Calculated properties

wurtzite Al<sub>0.67</sub>Sc<sub>0.33</sub>N(0001) film sandwiched between Ti-terminated TiN(111) electrodes under short-circuit conditions, 8 cation planes thick, ordered alloy with zigzag chains of the rarer cation, rock-salt TiN strained to fit the film, abrupt single-domain model, with Ru in place of the metal of the electrode's first plane at its top interface, polarized away from the top interface, at the interface that the polarization points away from
functional: r2SCAN+rVV10
remark: not checked against measurements; the electrode is strained by up to 5.6%; an electrode reconstructed
N<sub>contacts</sub>/A for N(film)–Ru(electrode): 10.9 per nm²
minimum distance between N in the film and Ru in the electrode: 2.10 angstrom
average N(film)–Ru(electrode) bond length: 2.14 angstrom
N<sub>contacts</sub>/A for Sc(film)–Ru(electrode): 18.1 per nm²
minimum distance between Sc in the film and Ru in the electrode: 2.69 angstrom
average Sc(film)–Ru(electrode) bond length: 3.45 angstrom